Calculated properties

a 3-atom Pd cluster on monolayer MoS2, lowest form found, unreacted with the surface | rev-vdW-DF2 (remark: the same calculation in r2SCAN+rVV10 missed its lab check) | per-atom dissociation energy of the supported cluster into isolated adatoms 0.16 eV | E_(N−1) + E1 − EN (adsorbed clusters and isolated adatom) 0.36 eV | E_f/atom, referenced to the bulk metal 1.52 eV | Eb = (E_slab + n E_atom − E_cluster/slab)/n 2.50 eV
Ti(CH3)CpCl2 adsorbed on Al-terminated Al3Ti(110) | RPBE//rev-vdW-DF2 (remark: the same calculation in rev-vdW-DF2 missed its lab check) | E_f (vs. Ti(s), CH4(g), HCl(g), H2(g)) 4.49 eV
nickel silicide (Ni2Si) in No. 62, C in an interstitial position, ground-state configuration, C adjacent to 2 Si and 4 Ni | DFT-r2SCAN | closest C-Si contact 1.82 Å | closest C-Ni contact 1.91 Å | distance from C to the nearest ideal Si lattice site 1.61 Å
one bromine atom incorporated on the tungsten sublattice of tetragonal WSi₂ at 5.1 Å below the silicon-terminated (112) face | r2SCAN+rVV10 on rescaled rev-vdW-DF2 geometries (remark: the same calculation in rev-vdW-DF2 missed its lab check on pure metals; metastable, as a structure with a displaced host atom lies lower) | formation energy of substitutional Br on the W site relative to HBr(g) − 1/2 H2(g) and W(s) 7.60 eV
tetragonal P42/nmc phase of Hf0.5Zr0.5O2 with La (3.12% of cation sites) and Ga (3.12% of cation sites), charge-balanced by vacancies on 1.56% of the O sublattice, unstressed, disorder represented by a single Hf15Zr15LaGaO63 quasirandom cell | DFT-PBEsol (remark: the same calculation in r2SCAN+rVV10 missed its lab check; the tetragonal cell is distorted, and is tetragonal only on average; the cell is held, and may deform if free; linear only in small fields) | average clamped static dielectric constant 47.7 | lowest eigenvalue of the clamped static dielectric tensor 21.8 | intermediate principal static κ at fixed strain 50.1 | largest eigenvalue of the static dielectric tensor at fixed strain 71.2
β-Si3N4 in No. 176, Re dopant on a Si site, optimal growth conditions for doping, Re at 0 eV and Si at -1.6 eV on a chemical-potential scale where the pure elements are 0 | r2SCAN with HSE06 band edges (remark: an unsure finite-size correction; not checked against measurements) | defect formation energy at the valence band maximum (q = +3) 1.69 eV | defect formation energy at the valence band maximum (q = -3) 17.29 eV | defect formation energy at the valence band maximum (q = -4) 22.09 eV | defect formation energy at the valence band maximum (q = -5) 27.87 eV
Ru(0001) slab with a CO adsorbate layer, lateral cell area: 1.02 nm² | r2SCAN+rVV10//rev-vdW-DF2 (remark: the surface itself rearranges; at best metastable in rev-vdW-DF2; a forced packing, past saturation) | adsorption energy per adsorbate averaged over the adlayer, 19.6 per square nanometre, negative if bound -0.54 eV
platinum cadmium arsenide (Pt5CdAs) in No. 123, r2SCAN-relaxed structure | LAK | areal ballistic conductance for transport normal to the (001) plane 0.431 ×10¹⁵ S/m² | areal ballistic conductance for transport normal to the (100) plane 0.473 ×10¹⁵ S/m² | areal ballistic conductance for transport normal to the (110) plane 0.474 ×10¹⁵ S/m² | areal ballistic conductance for transport normal to the (101) plane 0.480 ×10¹⁵ S/m² | areal ballistic conductance for transport normal to the (111) plane 0.481 ×10¹⁵ S/m²
gas-phase ion-pair formation e⁻ + MoPhF5 → MoF5⁻ + Ph⁺ + e⁻ | ωB97M-V//ωB97X-D3(BJ) (remark: not checked against measurements; far from the other functionals) | Eth (thermochemical, 0 K) 6.06 eV
clean W(110), surface W atom (bonded to H and 10 W, and to C and Ga of the adsorbate; 0.1 Å above the adsorbate-free surface's top heavy atom) beside reacted GaMe3 (split into CH3Ga (on W) and 2 × CH3 (on W)), areal coverage of 0.88 per square nanometer | RPBE ΔSCF on r2SCAN+rVV10 geometries (remark: its lab check passed, but had no case like this; other products may be lower) | W 4f7/2 XPS peak position on a Fermi-referenced binding-energy scale calibrated with one measured line 31.34 eV | W 4f7/2 BE shift from the substrate signal -0.05 eV
dissociation of adsorbed O3 into adsorbed O2 and O on Ir(111) | r2SCAN+rVV10//rev-vdW-DF2 (remark: not checked against measurements) | ΔrE for separately adsorbed species -2.34 eV
gas-phase ion-pair formation e⁻ + Si(OMe)4 → Si(OMe)3⁺ + OCH3⁻ + e⁻ | ωB97M-V//ωB97X-D3(BJ) (remark: not checked against measurements) | Eth (thermochemical, 0 K) 9.84 eV
m-HfO2, Zr dopant on a Hf site paired with H in an interstitial position, net spin moment: 1 μB for charge 0, 0 μB for charge -1, metastable defect configuration for charge -1 | HISS (remark: one charge is never the lowest (negative U); a lower electronic state was found; such values missed their lab check) | E_rel (q = 0, from the q = -1 geometry) 0.94 eV | S (q = 0, from the q = -1 geometry) 26 | energy of the effective phonon mode at charge 0, 1D configuration coordinate for the 0/-1 transition 29 meV | E_rel (q = -1, from the q = 0 geometry) 0.78 eV | S (q = -1, from the q = 0 geometry) 20 | energy of the effective phonon mode at charge -1, 1D configuration coordinate for the 0/-1 transition 30 meV
RuO4 adsorbed on the clean, buckled-dimer Ge(100)-p(2×2) surface, coverage 0.78 per nm², reacted: its Ru on 1 Ge, 3 of its O on 1 Ge, 1 of its O on 2 Ge, inserted into a surface bond, and in the surface 2 Ge-Ge bonds opened | rev-vdW-DF2//r2SCAN+rVV10 (remark: the same calculation in r2SCAN+rVV10 missed its lab check; other products may be lower) | reactive adsorption energy relative to the gas-phase molecule (negative = exothermic) -2.92 eV
aqueous equilibrium [Ni(H2O)6]²⁺ + C2H4O7P2⁴⁻ ⇌ [Ni(C2H4O7P2)(H2O)4]²⁻ + 2 H2O, ligand, in any protonation state: 1-hydroxyethane-1,1-diphosphonate | ωB97M-V/SMD//B3LYP-D4 with no outer waters (remark: this method missed its lab check; the method's mean absolute error on like measurements is 8.1 log units) | log₁₀ K_bind (25 °C) 29.6 | standard Gibbs energy of reaction (ΔrG°) at 25 °C -168.8 kJ mol⁻¹
gaseous Si(SiH3)Cl, name: chloro(silyl)silicon | binary-encounter-Bethe (BEB) theory on Hartree-Fock orbitals with an ωB97M-V threshold (remark: not checked against measurements) | σ_ion (total, electron impact, 70 eV) 11.2 Å² | σ_ion (total, electron impact, 100 eV) 10.4 Å² | σ_ion (total, electron impact, 200 eV) 7.62 Å² | σ_ion (total, electron impact, 500 eV) 4.22 Å² | σ_ion (total, electron impact, 1000 eV) 2.49 Å²